Calculated properties

We ran r²SCAN on an O atom (bonded to 2 In and 2 Zn; 3.33 Å from the defect) at interstitial H (charge -1; as a hydroxyl; nearest metals Zn at 2.0 Å, In at 2.4 Å, In at 2.7 Å, In at 2.7 Å and In at 3.0 Å) in amorphous oxide of In and Zn in the atomic ratio 1:1 (remark: such values missed their lab check; a learned potential made the glass; metals trap two of the electrons, and in HSE06 such forms are almost never as stable as charge +1) and found that its electric quadrupole coupling constant C_Q of the O-17 nucleus is -1.59 MHz and its quadrupole asymmetry parameter η is 0.84. We ran rev-vdW-DF2 on the reaction Ni(acac)* + O* → Ni(CH3C(O)CHC(CH2)O)* + OH* on Ni(111) (acac: acetylacetonate) (remark: this method missed its lab check; the barrier may be too low, as DFT didn't follow the whole path) and found that its barrier height from the separately adsorbed reactants is 0.86 eV. We ran DD-PBE0 on HSE06 geometries on an indium-site vacancy (VIn) in bixbyite In<sub>2</sub>O<sub>3</sub> in Ia-3 (charge 0, spin 1/2, on the In site with 6 O at a mean 2.19 Å, about C2 symmetry, nucleus: In with 5 O at 2.09 to 2.19 Å, 2.51 Å from the atom with the most spin, mean of 2 alike) (remark: the isotropic part lacks core polarization) and found that its Fermi contact hyperfine parameter a of ¹¹⁵In is -28.5 MHz and its axial component of the ¹¹⁵In hyperfine tensor, (A∥ − a<sub>iso</sub>)/2 is 0.61 MHz. When Cl on C's site in 3C-SiC in F-43m (3C polytype, charge +2, spin 1/2, about Td symmetry, nucleus: C with 4 Si at 1.82 to 1.92 Å, 1.82 Å from the atom with the most spin, mean of 12 alike) is calculated with r²SCAN on HSE06 geometries (remark: the cell is far too small for this state; in a test radical the isotropic part was over 25% off the all-electron value), the ¹³C Fermi contact term a is 3.23 MHz and the ¹³C anisotropic hyperfine parameter b (A∥ = a + 2b) is -0.27 MHz. When a Cl atom (bonded to Ti of the surface; one of 3 alike) of reacted Si2Cl6 (split into Cl2Si2 (on Si and Ti), 3 × Cl (on Ti) and Cl (on Si and Ti)) on bare TiSi<sub>2</sub> (001) substrate (C54 phase) (surface coverage 0.64 nm⁻²) is calculated with r²SCAN+rVV10 (remark: the thin slab distorts; the surface is metastable, as it has a lower form; other products may be lower), the Cl–Ti bond length to the surface is 2.29 Å and the height h above the top non-H atom of the adsorbate-free slab is 2.3 Å. When the H*-assisted removal of one ligand from Rh(acac)2* as Hacac* to leave Rh(acac)* on Rh(111) (Hacac: acetylacetone (enol), acac: acetylacetonate) is calculated with harmonic transition-state theory on r²SCAN+rVV10//rev-vdW-DF2 (remark: the same calculation in rev-vdW-DF2 missed its lab check on barriers; only an estimate, as no saddle converged; the slab's lower magnetic state isn't used), the log10 of the forward rate constant in s⁻¹ at 200 °C, per site at unit coverages is -6.8, the log10 of the forward rate constant in s⁻¹ at 300 °C, per site at unit coverages is -2.9, the log10 of the forward rate constant in s⁻¹ at 400 °C, per site at unit coverages is -0.1 and the log10 of the reverse rate coefficient in s⁻¹ per surface site at 300 °C, for unit coverages of the reacting species is 6.5. We ran HSE06 on r²SCAN geometries on an O atom (neighbours Zn at 1.99 Å (which has 5 O), In at 2.03 Å (5 O), In at 2.05 Å (5 O); 1.57 Å from the defect) at an O vacancy (charge +1; the missing O was bonded to 3 In and 1 Ga; nearest metals In at 2.0 Å, In at 2.1 Å, In at 2.4 Å, Ga at 2.4 Å and Ga at 2.9 Å) in amorphous InGaZnO4 (remark: a learned potential made the glass; this form is never the stable one in HSE06) and found that its atomic s spin population ρ<sub>s</sub> in the PAW sphere is 0.007 electrons and its p contribution to the atom's net spin in its projector augmented-wave (PAW) sphere is 0.053 electrons. We ran r²SCAN on vanadium at the zinc position in wurtzite ZnO (in the q = +3 charge state) and found that its V-O bond length (4 nearest O atoms) is 1.75 Å and its longitudinal force constant Φ<sub>L</sub>(V–O) for the 4 O atoms nearest to V is 22.9 eV/Å².